Calculated properties

At the transition-state theory on rev-vdW-DF2//r2SCAN+rVV10 level, the reaction [C2H5O]* + MoCl5 → Cl* + [C2H5O]MoCl4* at a full inhibitor layer of ethanol (bound by EtOH → C2H5O* + H*; 5.1 per nm²), less one molecule per cell, on bare C54-TiSi2(001) (1.57 nm² cell, gas at 10 Pa) (remark: not checked against measurements; from a constrained structure, not a true saddle; the product can fall back, so it assumes a further step that takes 1 s; the slab has a lower form; with estimated vibrations) shows a log10 of the net rate per site in s⁻¹, ignoring competing reactions (250 °C) of -5.2, a log10 of the net rate per site in s⁻¹, ignoring competing reactions (400 °C) of -4.0 and a log10 of the net rate per site in s⁻¹, ignoring competing reactions (550 °C) of -5.6.